Relaxed structures from a DFT study of an adlayer of Al(CH3) on Al-terminated Ni2Al3(10-11)

They can include metastable forms and reference structures, such as a clean host or a free molecule. Learned potentials proposed many of the starting structures, and made any amorphous part.

A slab (Al72C12H36Ni30), relaxed in rev-vdW-DF2 with the first 50 atoms held:
150
Lattice="11.7163 0 0 -5.5533 10.3166 0 0 0 27.5" pbc="T T F"
Al 5.361 1.13 6
Al 1.908 3.193 6
Al -1.546 5.256 6
Al 6.716 7.32 6
Al 3.262 9.383 6
Al 2.685 0.572 6.108
Al 8.154 1.882 6.054
Al -0.769 2.635 6.108
Al 4.7 3.946 6.054
Al 7.493 4.698 6.108
Al 1.246 6.009 6.054
Al 4.039 6.762 6.108
Al -2.208 8.072 6.054
Al 0.585 8.825 6.108
Al 6.055 10.136 6.054
Ni 9.837 0.777 7.418
Ni 6.383 2.841 7.418
Ni 2.929 4.904 7.418
Ni -0.524 6.967 7.418
Ni -3.978 9.031 7.418
Ni 7.162 0.221 7.528
Ni 3.708 2.284 7.528
Ni 0.254 4.348 7.528
Ni -3.2 6.411 7.528
Ni 5.063 8.474 7.528
Al 2.598 0.427 8.839
Al -0.856 2.49 8.839
Al 7.407 4.553 8.839
Al 3.953 6.617 8.839
Al 0.499 8.68 8.839
Al 5.391 1.179 8.892
Al 8.184 1.932 8.946
Al 1.937 3.243 8.892
Al 4.73 3.995 8.946
Al -1.517 5.306 8.892
Al 1.276 6.059 8.946
Al 6.746 7.369 8.892
Al -2.178 8.122 8.946
Al 3.292 9.433 8.892
Al 6.085 10.185 8.946
Ni 7.074 0.074 10.257
Ni 3.62 2.138 10.257
Ni 0.166 4.201 10.257
Ni -3.287 6.264 10.257
Ni 4.975 8.328 10.257
Ni 0.945 1.582 10.366
Ni 9.207 3.645 10.366
Ni 5.753 5.708 10.366
Ni 2.299 7.771 10.366
Ni -1.155 9.835 10.366
Al 2.611 0.452 11.701
Al 5.418 1.232 11.742
Al 8.096 1.779 11.663
Al -0.832 2.531 11.716
Al 4.636 3.845 11.685
Al 7.417 4.598 11.711
Al -1.482 5.361 11.725
Al 1.206 5.902 11.685
Al 3.974 6.644 11.724
Al -2.285 7.983 11.669
Al 0.533 8.708 11.688
Al 5.99 10.036 11.691
Al 1.974 3.294 11.751
Al 6.77 7.421 11.779
Al 3.318 9.474 11.77
Ni 0.859 1.448 13.122
Ni 9.102 3.517 13.071
Ni 5.659 5.561 13.138
Ni -0.482 7.055 13.141
Ni 2.232 7.628 13.143
Ni -1.215 9.677 13.072
Ni 9.874 0.855 13.178
Ni 6.428 2.912 13.159
Ni 2.977 4.962 13.243
Ni -3.937 9.115 13.257
Al -1.589 5.282 14.41
Al 2.708 0.531 14.498
Al 5.386 1.111 14.457
Al 1.845 3.204 14.483
Al 6.735 7.307 14.532
Al 0.538 8.736 14.547
Al 3.294 9.402 14.534
Al 8.104 1.827 14.573
Al -0.921 2.55 14.594
Al 4.706 3.82 14.628
Al 7.412 4.537 14.623
Al 1.153 5.981 14.595
Al 3.998 6.658 14.617
Al -2.172 8.015 14.608
Al 5.987 10.139 14.651
Al 7.095 0.182 16.357
Al 3.748 1.994 16.419
Al -0.026 4.359 16.355
Al 2.902 4.823 16.404
Al -3.2 6.243 16.381
Al -3.824 9.226 16.409
Al 0.762 1.585 16.54
Al 2.143 7.677 16.546
Al 5.023 8.391 16.457
Al 8.966 3.305 16.626
Al 5.702 5.486 16.612
Al -0.899 8.928 16.816
C -0.202 5.219 18.124
H 0.441 6.1 18.064
C 7.496 0.577 18.249
H -1.226 5.563 18.249
C 4.344 1.764 18.307
C 2.626 4.317 18.325
C -3.252 6.5 18.349
H 8.586 0.508 18.373
H 1.914 3.49 18.397
C 5.153 8.51 18.44
C -3.665 9.654 18.361
H 2.624 0.138 18.486
H 4.794 0.781 18.474
H 7.181 1.601 18.466
C 0.212 1.834 18.452
H 5.131 2.507 18.497
C 2.261 7.624 18.545
H -0.28 2.79 18.634
C 8.932 3.284 18.627
C 5.617 5.304 18.605
H 7.589 7.103 18.588
H -0.531 1.048 18.66
H -2.372 7.033 18.71
H 3.562 3.989 18.772
H 2.994 6.866 18.831
H 6.18 8.365 18.772
C -0.707 8.711 18.797
H 4.817 9.5 18.783
H -4.612 10.015 18.751
H 5.783 4.247 18.867
H 2.237 5.147 18.919
H 8.377 5.554 18.884
H 4.551 7.758 18.943
H 3.549 1.912 19.049
H 9.235 2.298 18.992
H 7.906 3.473 18.977
H 0.091 4.643 19.007
H 4.628 5.585 18.977
H 1.319 7.36 19.027
H 2.594 8.582 18.951
H -3.36 8.806 18.973
H 1.477 10.244 18.99
H -2.126 4.022 19.093
H -0.674 7.644 19.051
H 1.034 1.726 19.172
H 6.346 5.897 19.156
H 0.222 9.146 19.165
H -1.526 9.17 19.355

A slab (Al73C13H39Ni30), relaxed in rev-vdW-DF2 with the first 50 atoms held:
155
Lattice="11.7163 0 0 -5.5533 10.3166 0 0 0 27.5" pbc="T T F"
Al 5.361 1.13 6
Al 1.908 3.193 6
Al -1.546 5.256 6
Al 6.716 7.32 6
Al 3.262 9.383 6
Al 2.685 0.572 6.108
Al 8.154 1.882 6.054
Al -0.769 2.635 6.108
Al 4.7 3.946 6.054
Al 7.493 4.698 6.108
Al 1.246 6.009 6.054
Al 4.039 6.762 6.108
Al -2.208 8.072 6.054
Al 0.585 8.825 6.108
Al 6.055 10.136 6.054
Ni 9.837 0.777 7.418
Ni 6.383 2.841 7.418
Ni 2.929 4.904 7.418
Ni -0.524 6.967 7.418
Ni -3.978 9.031 7.418
Ni 7.162 0.221 7.528
Ni 3.708 2.284 7.528
Ni 0.254 4.348 7.528
Ni -3.2 6.411 7.528
Ni 5.063 8.474 7.528
Al 2.598 0.427 8.839
Al -0.856 2.49 8.839
Al 7.407 4.553 8.839
Al 3.953 6.617 8.839
Al 0.499 8.68 8.839
Al 5.391 1.179 8.892
Al 8.184 1.932 8.946
Al 1.937 3.243 8.892
Al 4.73 3.995 8.946
Al -1.517 5.306 8.892
Al 1.276 6.059 8.946
Al 6.746 7.369 8.892
Al -2.178 8.122 8.946
Al 3.292 9.433 8.892
Al 6.085 10.185 8.946
Ni 7.074 0.074 10.257
Ni 3.62 2.138 10.257
Ni 0.166 4.201 10.257
Ni -3.287 6.264 10.257
Ni 4.975 8.328 10.257
Ni 0.945 1.582 10.366
Ni 9.207 3.645 10.366
Ni 5.753 5.708 10.366
Ni 2.299 7.771 10.366
Ni -1.155 9.835 10.366
Al 2.619 0.456 11.698
Al 5.419 1.229 11.75
Al 8.093 1.791 11.679
Al -0.842 2.518 11.711
Al 1.959 3.288 11.725
Al 4.647 3.846 11.651
Al 7.426 4.589 11.716
Al 1.184 5.92 11.662
Al 3.971 6.651 11.694
Al -2.266 7.962 11.685
Al 0.515 8.702 11.714
Al 5.99 10.035 11.654
Al -1.474 5.359 11.774
Al 6.768 7.409 11.755
Al 3.322 9.491 11.758
Ni 0.849 1.407 13.078
Ni 9.131 3.523 13.112
Ni 2.973 4.975 13.116
Ni 5.649 5.562 13.126
Ni 2.22 7.633 13.135
Ni -1.246 9.679 13.123
Ni 9.89 0.834 13.241
Ni 6.406 2.917 13.207
Ni -3.956 9.105 13.158
Ni -0.451 7.045 13.295
Al 1.916 3.159 14.406
Al 5.309 1.12 14.46
Al -0.76 2.587 14.536
Al -1.56 5.265 14.522
Al 6.669 7.34 14.487
Al 3.259 9.383 14.518
Al 2.561 0.477 14.576
Al 8.126 1.831 14.553
Al 4.575 3.895 14.551
Al 7.433 4.649 14.563
Al 1.293 5.866 14.56
Al 3.966 6.639 14.573
Al -2.288 8.059 14.605
Al 0.593 8.844 14.575
Al 6.049 10.049 14.611
Al 6.358 2.788 16.286
Al 9.853 0.886 16.404
Al 3.504 2.243 16.351
Al 0.391 4.14 16.386
Al -3.354 6.492 16.385
Al -0.344 7.047 16.355
Al 4.885 8.32 16.438
Al -1.257 9.768 16.494
Al 9.13 3.697 16.55
Al 5.538 5.483 16.563
Al 1.085 0.519 16.872
Al 1.986 8.823 16.897
Al 2.603 6.197 16.953
H -3.845 8.332 18
H 5.895 1.114 18.129
H 7.592 1.579 18.121
C 6.575 1.965 18.068
C -3.546 7.29 18.182
C 3.484 2.656 18.287
C 0.359 3.561 18.277
C -0.447 6.695 18.317
C 9.755 1.014 18.4
H -0.317 2.711 18.386
H 3.245 3.718 18.373
C 5.002 8.243 18.426
C 8.976 4.106 18.525
C 5.797 5.131 18.513
H -1.172 5.91 18.534
C -1.275 9.847 18.485
H 1.355 3.239 18.569
H 9.502 2.024 18.716
H 4.458 2.484 18.743
H 6.811 4.783 18.701
H 8.713 5.148 18.721
H 0.521 6.373 18.698
H -2.617 7.3 18.749
H 6.013 7.992 18.741
H 8.989 0.351 18.801
H 5.114 4.337 18.821
H 7.411 6.811 18.801
H 4.32 7.489 18.82
C 1.163 0.327 18.862
H 4.051 0.519 18.885
H 10.701 0.757 18.871
H 2.747 2.087 18.857
H 6.404 2.623 18.926
C 2.664 5.848 18.945
H -0.734 7.599 18.856
H -2.027 9.143 18.85
C 1.854 9.123 18.883
H 4.731 9.201 18.862
H -0.311 9.55 18.89
H 8.202 3.482 18.981
H 0.044 4.347 18.967
H -1.809 3.91 19.058
H 5.616 6.003 19.145
H 2.172 0.112 19.211
H -5.033 9.826 19.204
H 1.563 10.123 19.216
H 1.959 5.077 19.27
H 3.652 5.558 19.308
H 1.13 8.404 19.284
H 2.817 8.877 19.342
H 0.831 1.248 19.357
H 2.391 6.779 19.457

A slab (Al73C13H39Ni30), relaxed in rev-vdW-DF2 with the first 50 atoms held:
155
Lattice="11.7163 0 0 -5.5533 10.3166 0 0 0 27.5" pbc="T T F"
Al 5.361 1.13 6
Al 1.908 3.193 6
Al -1.546 5.256 6
Al 6.716 7.32 6
Al 3.262 9.383 6
Al 2.685 0.572 6.108
Al 8.154 1.882 6.054
Al -0.769 2.635 6.108
Al 4.7 3.946 6.054
Al 7.493 4.698 6.108
Al 1.246 6.009 6.054
Al 4.039 6.762 6.108
Al -2.208 8.072 6.054
Al 0.585 8.825 6.108
Al 6.055 10.136 6.054
Ni 9.837 0.777 7.418
Ni 6.383 2.841 7.418
Ni 2.929 4.904 7.418
Ni -0.524 6.967 7.418
Ni -3.978 9.031 7.418
Ni 7.162 0.221 7.528
Ni 3.708 2.284 7.528
Ni 0.254 4.348 7.528
Ni -3.2 6.411 7.528
Ni 5.063 8.474 7.528
Al 2.598 0.427 8.839
Al -0.856 2.49 8.839
Al 7.407 4.553 8.839
Al 3.953 6.617 8.839
Al 0.499 8.68 8.839
Al 5.391 1.179 8.892
Al 8.184 1.932 8.946
Al 1.937 3.243 8.892
Al 4.73 3.995 8.946
Al -1.517 5.306 8.892
Al 1.276 6.059 8.946
Al 6.746 7.369 8.892
Al -2.178 8.122 8.946
Al 3.292 9.433 8.892
Al 6.085 10.185 8.946
Ni 7.074 0.074 10.257
Ni 3.62 2.138 10.257
Ni 0.166 4.201 10.257
Ni -3.287 6.264 10.257
Ni 4.975 8.328 10.257
Ni 0.945 1.582 10.366
Ni 9.207 3.645 10.366
Ni 5.753 5.708 10.366
Ni 2.299 7.771 10.366
Ni -1.155 9.835 10.366
Al 4.643 3.848 11.648
Al 2.62 0.458 11.703
Al 5.42 1.231 11.743
Al 8.093 1.795 11.676
Al -0.844 2.517 11.716
Al 1.958 3.287 11.727
Al 7.428 4.595 11.715
Al 1.184 5.919 11.661
Al 3.97 6.652 11.697
Al -2.266 7.963 11.688
Al 0.516 8.703 11.712
Al 5.992 10.036 11.658
Al -1.476 5.359 11.772
Al 6.768 7.41 11.759
Al 3.323 9.492 11.755
Ni 0.85 1.409 13.083
Ni 9.127 3.525 13.117
Ni 2.971 4.973 13.119
Ni 5.645 5.561 13.123
Ni 2.218 7.625 13.136
Ni -1.242 9.681 13.126
Ni 6.4 2.925 13.188
Ni -3.953 9.106 13.164
Ni 9.887 0.832 13.258
Ni -0.45 7.047 13.278
Al 1.921 3.16 14.411
Al 5.312 1.13 14.454
Al 8.097 1.822 14.535
Al -0.756 2.592 14.535
Al -1.555 5.28 14.515
Al 6.667 7.332 14.493
Al 3.257 9.362 14.501
Al 2.562 0.472 14.59
Al 4.585 3.893 14.56
Al 7.415 4.646 14.565
Al 1.281 5.859 14.567
Al 3.965 6.619 14.583
Al -2.28 8.057 14.61
Al 0.592 8.829 14.571
Al 6.054 10.031 14.61
Al 9.826 0.843 16.34
Al 6.371 2.739 16.316
Al 3.501 2.239 16.355
Al 0.397 4.116 16.41
Al -3.338 6.45 16.379
Al -0.345 7.032 16.387
Al 9.144 3.652 16.485
Al 4.846 8.298 16.453
Al -1.191 9.778 16.484
Al 5.539 5.447 16.608
Al 1.05 0.548 16.874
Al 1.975 8.888 16.899
Al 2.577 6.264 16.952
H 6.799 1.006 18.066
C -3.591 7.385 18.102
H 7.102 7.759 18.117
H -2.925 8.252 18.084
C 6.539 2.063 18.165
C 9.75 1.109 18.311
C 3.445 2.725 18.27
C 0.335 3.653 18.343
H 4.13 3.564 18.406
C 8.942 4.228 18.398
C -0.47 6.807 18.372
C 4.986 8.328 18.447
H 0.577 2.596 18.474
H 2.448 3.057 18.542
C -1.311 9.916 18.465
H 8.743 1.421 18.581
H 10.443 1.902 18.592
H 7.921 4.561 18.579
H -2.114 5.064 18.637
C 5.764 5.21 18.596
H 5.621 2.143 18.746
H 7.327 2.569 18.725
H -0.201 5.797 18.675
H -1.47 7.02 18.746
H -2.315 10.224 18.745
H -0.643 3.82 18.79
H 6.042 4.182 18.84
H 5.74 9.042 18.777
H 9.997 0.213 18.876
H 4.937 0.345 18.853
C 1.117 0.426 18.879
H 3.736 1.921 18.948
H 1.061 4.231 18.919
C 2.631 5.961 18.939
H 5.249 7.353 18.853
H 0.226 7.5 18.85
H 4.028 8.622 18.879
C 1.831 9.26 18.874
H 6.526 5.871 19.015
H -3.414 6.82 19.025
H -1.113 8.964 18.96
H 9.154 3.414 19.101
H 4.827 5.416 19.117
H 2.916 4.951 19.244
H 0.824 9.521 19.198
H -4.15 9.726 19.18
H 2.505 10.034 19.248
H 0.15 0.649 19.338
H 1.846 1.12 19.312
H 1.649 6.18 19.37
H 3.343 6.664 19.385
H 2.095 8.322 19.378

A slab (Al73C13H39Ni30), relaxed in rev-vdW-DF2 with the first 50 atoms held:
155
Lattice="11.7163 0 0 -5.5533 10.3166 0 0 0 27.5" pbc="T T F"
Al 5.361 1.13 6
Al 1.908 3.193 6
Al -1.546 5.256 6
Al 6.716 7.32 6
Al 3.262 9.383 6
Al 2.685 0.572 6.108
Al 8.154 1.882 6.054
Al -0.769 2.635 6.108
Al 4.7 3.946 6.054
Al 7.493 4.698 6.108
Al 1.246 6.009 6.054
Al 4.039 6.762 6.108
Al -2.208 8.072 6.054
Al 0.585 8.825 6.108
Al 6.055 10.136 6.054
Ni 9.837 0.777 7.418
Ni 6.383 2.841 7.418
Ni 2.929 4.904 7.418
Ni -0.524 6.967 7.418
Ni -3.978 9.031 7.418
Ni 7.162 0.221 7.528
Ni 3.708 2.284 7.528
Ni 0.254 4.348 7.528
Ni -3.2 6.411 7.528
Ni 5.063 8.474 7.528
Al 2.598 0.427 8.839
Al -0.856 2.49 8.839
Al 7.407 4.553 8.839
Al 3.953 6.617 8.839
Al 0.499 8.68 8.839
Al 5.391 1.179 8.892
Al 8.184 1.932 8.946
Al 1.937 3.243 8.892
Al 4.73 3.995 8.946
Al -1.517 5.306 8.892
Al 1.276 6.059 8.946
Al 6.746 7.369 8.892
Al -2.178 8.122 8.946
Al 3.292 9.433 8.892
Al 6.085 10.185 8.946
Ni 7.074 0.074 10.257
Ni 3.62 2.138 10.257
Ni 0.166 4.201 10.257
Ni -3.287 6.264 10.257
Ni 4.975 8.328 10.257
Ni 0.945 1.582 10.366
Ni 9.207 3.645 10.366
Ni 5.753 5.708 10.366
Ni 2.299 7.771 10.366
Ni -1.155 9.835 10.366
Al 2.615 0.458 11.701
Al 5.427 1.234 11.743
Al 8.104 1.787 11.68
Al -0.839 2.519 11.705
Al 1.96 3.289 11.722
Al 4.644 3.846 11.656
Al 7.419 4.572 11.706
Al 1.178 5.923 11.675
Al 3.967 6.659 11.696
Al -2.266 7.959 11.687
Al 0.518 8.7 11.718
Al 5.993 10.032 11.653
Al -1.475 5.364 11.782
Al 6.766 7.406 11.755
Al 3.323 9.487 11.753
Ni 0.841 1.417 13.081
Ni 9.149 3.528 13.105
Ni 2.96 4.986 13.117
Ni 5.643 5.572 13.11
Ni -1.247 9.678 13.094
Ni 9.906 0.824 13.21
Ni 2.216 7.629 13.159
Ni -3.961 9.097 13.151
Ni 6.418 2.91 13.254
Ni -0.439 7.05 13.336
Al 5.271 1.115 14.432
Al 1.9 3.159 14.413
Al 8.173 1.808 14.53
Al 4.554 3.917 14.528
Al 7.468 4.696 14.509
Al -1.524 5.239 14.534
Al 6.666 7.339 14.494
Al 3.26 9.391 14.516
Al 2.559 0.456 14.563
Al -0.774 2.543 14.574
Al 1.306 5.855 14.615
Al 3.965 6.635 14.592
Al -2.294 8.082 14.609
Al 0.589 8.89 14.576
Al 6.038 10.034 14.613
Al 6.361 2.892 16.138
Al 3.536 2.233 16.319
Al -0.352 7.103 16.326
Al -3.324 6.428 16.352
Al 9.797 0.82 16.478
Al 9.118 3.649 16.533
Al 0.382 4.13 16.453
Al 4.864 8.313 16.451
Al 5.548 5.483 16.594
Al -1.325 9.78 16.556
Al 0.952 1.073 16.677
Al 1.942 8.914 16.949
Al 2.586 6.336 17.018
H 7.375 1.149 17.534
C 6.527 1.799 17.76
H 5.658 1.158 17.884
H -3.014 8.268 17.931
H 3.511 4.005 18.039
C -3.566 7.338 18.076
C 3.653 2.927 18.162
H 7.104 7.603 18.182
C -0.664 6.812 18.27
C 0.48 3.813 18.416
H -1.365 5.995 18.45
C 5.097 8.305 18.43
C 9.69 1.007 18.479
C 8.931 3.982 18.505
C 1.141 0.615 18.607
H 4.626 2.776 18.628
C 5.856 5.142 18.555
H -4.169 9.863 18.647
C -1.414 10.021 18.558
H 6.719 2.301 18.715
H 0.009 2.868 18.699
H 1.526 3.752 18.709
H 6.241 4.129 18.689
H 8.435 4.933 18.704
H 0.283 6.556 18.742
H -1.054 7.714 18.745
H 5.878 9.004 18.732
H 3.958 0.742 18.847
H 8.666 1.121 18.835
H 10.238 1.902 18.781
H 2.886 2.562 18.846
H 5.339 7.317 18.82
H 4.161 8.617 18.888
C 1.734 9.225 18.933
H 10.125 0.153 18.995
H 8.327 3.196 18.965
H -1.818 3.988 19.013
H 0.022 4.615 18.996
H 6.581 5.822 19.009
C 2.689 6.11 19.03
H -3.215 6.866 18.999
H -2.209 9.423 19.013
H -0.472 9.717 19.014
H 1.946 1.142 19.12
H 4.92 5.21 19.115
H 0.226 0.781 19.179
H 1.411 10.225 19.236
H 0.998 8.497 19.296
H 2.827 5.09 19.402
H 3.518 6.718 19.406
H 1.785 6.503 19.508
H 2.662 9.011 19.473

A slab (Al73C13H39Ni30), relaxed in rev-vdW-DF2 with the first 50 atoms held:
155
Lattice="11.7163 0 0 -5.5533 10.3166 0 0 0 27.5" pbc="T T F"
Al 5.361 1.13 6
Al 1.908 3.193 6
Al -1.546 5.256 6
Al 6.716 7.32 6
Al 3.262 9.383 6
Al 2.685 0.572 6.108
Al 8.154 1.882 6.054
Al -0.769 2.635 6.108
Al 4.7 3.946 6.054
Al 7.493 4.698 6.108
Al 1.246 6.009 6.054
Al 4.039 6.762 6.108
Al -2.208 8.072 6.054
Al 0.585 8.825 6.108
Al 6.055 10.136 6.054
Ni 9.837 0.777 7.418
Ni 6.383 2.841 7.418
Ni 2.929 4.904 7.418
Ni -0.524 6.967 7.418
Ni -3.978 9.031 7.418
Ni 7.162 0.221 7.528
Ni 3.708 2.284 7.528
Ni 0.254 4.348 7.528
Ni -3.2 6.411 7.528
Ni 5.063 8.474 7.528
Al 2.598 0.427 8.839
Al -0.856 2.49 8.839
Al 7.407 4.553 8.839
Al 3.953 6.617 8.839
Al 0.499 8.68 8.839
Al 5.391 1.179 8.892
Al 8.184 1.932 8.946
Al 1.937 3.243 8.892
Al 4.73 3.995 8.946
Al -1.517 5.306 8.892
Al 1.276 6.059 8.946
Al 6.746 7.369 8.892
Al -2.178 8.122 8.946
Al 3.292 9.433 8.892
Al 6.085 10.185 8.946
Ni 7.074 0.074 10.257
Ni 3.62 2.138 10.257
Ni 0.166 4.201 10.257
Ni -3.287 6.264 10.257
Ni 4.975 8.328 10.257
Ni 0.945 1.582 10.366
Ni 9.207 3.645 10.366
Ni 5.753 5.708 10.366
Ni 2.299 7.771 10.366
Ni -1.155 9.835 10.366
Al 4.643 3.847 11.65
Al 2.619 0.451 11.697
Al 5.418 1.23 11.749
Al 8.095 1.789 11.678
Al -0.841 2.513 11.707
Al 1.958 3.288 11.728
Al 7.423 4.581 11.712
Al 1.18 5.923 11.667
Al 3.967 6.656 11.699
Al -2.265 7.96 11.688
Al 0.519 8.707 11.722
Al 5.993 10.032 11.654
Al -1.475 5.361 11.77
Al 6.768 7.407 11.759
Al 3.324 9.487 11.759
Ni 0.852 1.407 13.079
Ni 9.142 3.522 13.103
Ni 2.962 4.981 13.115
Ni 5.64 5.566 13.11
Ni -1.248 9.673 13.126
Ni 9.9 0.821 13.236
Ni 6.404 2.912 13.227
Ni 2.216 7.628 13.158
Ni -3.956 9.101 13.163
Ni -0.45 7.05 13.288
Al 1.911 3.164 14.409
Al 5.308 1.098 14.455
Al 8.142 1.815 14.532
Al -0.754 2.578 14.529
Al 4.561 3.901 14.533
Al 7.438 4.667 14.53
Al -1.538 5.266 14.512
Al 6.661 7.332 14.494
Al 3.254 9.377 14.519
Al 2.567 0.474 14.567
Al 1.284 5.868 14.593
Al 3.958 6.616 14.597
Al -2.288 8.058 14.623
Al 0.582 8.828 14.605
Al 6.056 10.035 14.614
Al 6.345 2.831 16.206
Al 3.51 2.221 16.33
Al -3.334 6.39 16.348
Al 9.87 0.845 16.384
Al 0.393 4.117 16.406
Al -0.369 7.035 16.404
Al 9.153 3.62 16.482
Al 4.849 8.298 16.457
Al -1.26 9.777 16.533
Al 5.495 5.442 16.609
Al 1.141 0.397 16.886
Al 2.548 6.343 17.013
Al 1.98 8.942 16.956
H 7.327 1.121 17.653
C 6.628 1.918 17.924
H 3.37 3.92 18.092
C -3.653 7.218 18.1
H -3.065 8.137 18.058
C 3.476 2.837 18.202
H 7.018 7.507 18.159
H 5.723 1.435 18.29
C 0.439 3.639 18.331
C 9.881 1.08 18.368
H 0.685 2.577 18.42
C 8.948 4.125 18.413
C -0.526 6.852 18.389
C 5.012 8.256 18.45
C -1.332 9.88 18.532
H 10.578 1.881 18.615
H 7.919 4.435 18.599
C 5.688 5.103 18.585
H 8.893 1.362 18.73
H 7.076 2.502 18.734
H -2.12 4.965 18.677
H -0.29 5.839 18.718
H 2.63 2.486 18.791
H 4.395 2.652 18.759
H -0.509 3.809 18.844
H 5.905 4.046 18.759
H -1.514 7.12 18.757
H 5.232 7.258 18.825
H 5.79 8.932 18.802
H 10.196 0.179 18.89
C 1.237 0.282 18.884
H 4.137 0.586 18.912
H 1.216 4.196 18.856
H 0.185 7.537 18.856
H 4.066 8.565 18.892
H -2.174 9.318 18.939
C 1.9 9.383 18.931
C 2.576 6.078 19.022
H -3.389 6.657 19.002
H -0.435 9.432 18.953
H 9.174 3.292 19.086
H 4.753 5.318 19.104
H 6.478 5.694 19.054
H -4.188 9.551 19.185
H 1.151 10.12 19.221
H 2.096 0.826 19.282
H 2.851 9.778 19.293
H 0.337 0.666 19.372
H 2.869 5.092 19.394
H 1.577 6.286 19.417
H 3.26 6.812 19.462
H 1.71 8.456 19.487

A slab (Al74C14H42Ni30), relaxed in rev-vdW-DF2 with the first 50 atoms held:
160
Lattice="11.7163 0 0 -5.5533 10.3166 0 0 0 27.5" pbc="T T F"
Al 5.361 1.13 6
Al 1.908 3.193 6
Al -1.546 5.256 6
Al 6.716 7.32 6
Al 3.262 9.383 6
Al 2.685 0.572 6.107
Al 8.154 1.882 6.054
Al -0.769 2.635 6.107
Al 4.7 3.946 6.054
Al 7.493 4.698 6.107
Al 1.246 6.009 6.054
Al 4.039 6.762 6.107
Al -2.208 8.072 6.054
Al 0.585 8.825 6.107
Al 6.055 10.136 6.054
Ni 9.837 0.777 7.418
Ni 6.383 2.841 7.418
Ni 2.929 4.904 7.418
Ni -0.524 6.967 7.418
Ni -3.978 9.031 7.418
Ni 7.162 0.221 7.528
Ni 3.708 2.284 7.528
Ni 0.254 4.348 7.528
Ni -3.2 6.411 7.528
Ni 5.063 8.474 7.528
Al 2.598 0.427 8.839
Al -0.856 2.49 8.839
Al 7.407 4.553 8.839
Al 3.953 6.617 8.839
Al 0.499 8.68 8.839
Al 5.391 1.179 8.892
Al 8.184 1.932 8.946
Al 1.937 3.243 8.892
Al 4.73 3.995 8.946
Al -1.517 5.306 8.892
Al 1.276 6.059 8.946
Al 6.746 7.369 8.892
Al -2.178 8.122 8.946
Al 3.292 9.433 8.892
Al 6.085 10.185 8.946
Ni 7.074 0.074 10.257
Ni 3.62 2.138 10.257
Ni 0.166 4.201 10.257
Ni -3.287 6.264 10.257
Ni 4.975 8.328 10.257
Ni 0.945 1.582 10.366
Ni 9.207 3.645 10.366
Ni 5.753 5.708 10.366
Ni 2.299 7.771 10.366
Ni -1.155 9.835 10.366
Al -2.275 7.981 11.65
Al 2.616 0.459 11.723
Al 8.091 1.788 11.671
Al -0.843 2.525 11.728
Al 4.633 3.836 11.679
Al 7.428 4.589 11.712
Al -1.492 5.353 11.727
Al 1.199 5.908 11.67
Al 3.961 6.635 11.709
Al 6.775 7.422 11.731
Al 0.537 8.724 11.686
Al 5.998 10.045 11.671
Al 5.427 1.228 11.76
Al 1.957 3.292 11.802
Al 3.326 9.49 11.762
Ni 0.848 1.435 13.111
Ni 9.096 3.488 13.136
Ni 5.648 5.538 13.093
Ni -0.467 7.064 13.098
Ni 2.219 7.639 13.134
Ni -1.204 9.685 13.096
Ni 9.854 0.867 13.23
Ni 6.439 2.899 13.18
Ni -3.926 9.096 13.237
Ni 2.955 5.007 13.337
Al -1.563 5.266 14.421
Al 6.784 7.228 14.383
Al 5.358 1.105 14.534
Al 1.915 3.142 14.549
Al 4.105 6.808 14.526
Al -2.179 7.941 14.501
Al 3.23 9.415 14.523
Al 5.976 10.037 14.541
Al 2.705 0.513 14.561
Al -0.828 2.593 14.597
Al 4.668 3.848 14.58
Al 7.437 4.593 14.587
Al 1.086 6.005 14.57
Al 0.514 8.717 14.597
Al 8.102 1.871 14.702
Al 2.949 5.122 16.305
Al -4.054 8.897 16.261
Al 0.127 4.325 16.401
Al -3.079 6.362 16.415
Al 9.945 0.789 16.48
Al 1.093 1.433 16.51
Al 6.028 2.776 16.548
Al 5.806 5.735 16.548
Al 1.535 10.306 16.471
Al -1.366 9.599 16.603
Al 8.79 3.627 16.87
Al 0.964 7.344 16.939
Al 3.578 8.002 16.856
H 4.232 2.485 18.262
C -0.263 4.289 18.348
C 2.98 4.756 18.259
C 10.356 0.596 18.422
C 1.576 1.526 18.431
C 5.306 2.654 18.393
C 7.115 0.074 18.465
H 2.656 1.686 18.511
H 2.61 3.754 18.487
C 6.381 5.924 18.469
H 5.536 10.106 18.538
H 4.003 4.834 18.628
H -0.978 5.079 18.602
H 6.745 6.946 18.642
C -1.744 9.619 18.591
H -0.701 3.336 18.652
H 7.209 5.248 18.694
H -2.806 9.362 18.727
H 7.544 1.025 18.793
H 10.82 1.51 18.803
H 2.377 5.491 18.794
C 4.137 7.937 18.773
H 1.343 0.583 18.935
C 8.556 3.389 18.857
H 5.436 3.591 18.944
H 0.643 4.442 18.94
C 0.483 7.244 18.873
H 2.167 9.578 18.868
H 0.556 10.294 18.882
H 4.003 0.284 19.039
H 9.491 0.368 19.047
H 5.716 1.85 19.003
H 1.071 2.326 18.98
H -0.572 7.006 19.045
H 5.19 8.159 18.969
H 7.508 3.208 19.119
H -1.118 8.86 19.067
H 9.143 2.548 19.24
H 5.587 5.726 19.202
H 3.921 6.933 19.153
H 8.887 4.291 19.39
H 1.068 6.48 19.398
H 0.711 8.2 19.358
H 3.544 8.639 19.37
H -2.751 6.721 19.861
H -4.974 9.39 20.707
C -2.516 6.926 20.921
H -1.575 6.405 21.158
H 1.365 0.539 21.347
Al -2.473 8.87 21.277
C -4.226 9.759 21.429
H -3.322 6.446 21.504
H 0.078 9.297 21.593
H 4.732 0.516 21.671
C -0.853 9.767 21.949
H -4.636 9.528 22.429
H -0.823 9.731 23.052
